1. LiNbN2 (space group Pnma, no. 62): r2SCAN+rVV10 total magnetic moment per atom 0.00 μB per atom
2. Ni3Tl (space group I4/mmm): r2SCAN+rVV10 (remark: the magnetic order is undecided) total magnetic moment per atom 0.00 μB per atom
3. Cs2CaTa2O7 (space group I4/mmm, no. 139): r2SCAN+rVV10 total magnetic moment per atom 0.00 μB per atom
4. MgPtTe2Br2 (space group P3m1, no. 156): r2SCAN+rVV10 total magnetic moment per atom 0.00 μB per atom
5. TiWCl6 (space group C2, no. 5): r2SCAN+U total magnetic moment per atom 0.00 μB per atom
6. Rh3Zn5 (space group Im-3m, no. 229): r2SCAN+rVV10 total magnetic moment per atom 0.00 μB per atom
7. beta-Cu2HgI4 (space group I-42m, no. 121): HSE06+D3 total magnetic moment per atom 0.00 μB per atom
8. TaCoGe (space group F-43m): DFT (PBE) total magnetic moment per atom 0.00 μB per atom
9. AuScF8 (space group C2/m, no. 12): r2SCAN+rVV10 total magnetic moment per atom 0.00 μB per atom
10. CuAcOS (space group P4/nmm, no. 129): DFT (r2SCAN) total magnetic moment per atom 0.00 μB per atom
11. NiMnO(AsO4) (space group C2/c, no. 15): r2SCAN+U total magnetic moment per atom 0.25 μB per atom
12. LiNiPO4 (space group Pc): r2SCAN+U total magnetic moment per atom 0.00 μB per atom
13. Ta2VCo3 (space group R-3m, no. 166): DFT (PBE) total magnetic moment per atom 0.00 μB per atom
14. UCrB4 (space group Pbam): DFT (r2SCAN) total magnetic moment per atom 0.00 μB per atom
15. Al2TiSnO6 (space group P-3, no. 147): r2SCAN+rVV10 total magnetic moment per atom 0.00 μB per atom
16. ZrMnNi2Sb2 (space group I-42d, no. 122): DFT (r2SCAN) total magnetic moment per atom 0.00 μB per atom
17. Sc3PS2I2 (space group Immm, no. 71): r2SCAN+rVV10 total magnetic moment per atom 0.00 μB per atom
18. TmAg4Zn (space group Cmc21): DFT (PBEsol) (remark: 4f moments left out) total magnetic moment per atom 0.00 μB per atom
19. Y4Pt3As4 (space group Imm2, no. 44): DFT (PBE) total magnetic moment per atom 0.00 μB per atom
20. Th2RuRhGe2 (space group Imm2, no. 44): DFT (r2SCAN) total magnetic moment per atom 0.00 μB per atom
21. CsRuSe2 (space group C2/c, no. 15): DFT (r2SCAN) total magnetic moment per atom 0.00 μB per atom
22. KNa2Be3Sb3 (space group P-6m2, no. 187): HSEsol total magnetic moment per atom 0.00 μB per atom
23. LiDyS2 (space group P63mc, no. 186): vdW-DF3-opt2 (remark: 4f moments left out) total magnetic moment per atom 0.00 μB per atom
24. Na7Cu2Cl11 (space group P-1): DFT (r2SCAN) total magnetic moment per atom 0.00 μB per atom